Computed values

| formula | system | functional | remark | principal ¹⁹⁵Pt hyperfine value (smallest in size) [MHz] | principal ¹⁹⁵Pt hyperfine value (middle in size) [MHz] | principal ¹⁹⁵Pt hyperfine value (largest in size) [MHz] | core-polarization part of the isotropic ¹⁹⁵Pt hyperfine coupling [MHz] |
|---|---|---|---|---|---|---|---|
| c-silicon | carbon–platinum complex (C_i–Pt_Si), charge -1, spin 1/2, about Cs symmetry, nucleus: Pt with 5 Si at 2.35 to 2.51 Å, part of the defect, 3.47 Å from the atom with the most spin | HSE06 | transition-metal guests' couplings missed their lab check | 0.36 | -26.3 | -29.3 | 11 |
| wurtzite gallium(III) nitride | platinum substitutional on gallium, charge 0, spin 3/2, about C3v symmetry, nucleus: Pt with 4 N at 2.09 to 2.10 Å, part of the defect and with the most spin | HSE06 | transition-metal guests' couplings missed their lab check; much of the isotropic part may be the PAW potential's error; the orbital term is left out, and may be large | -1002 | -1008 | -1008 | -882 |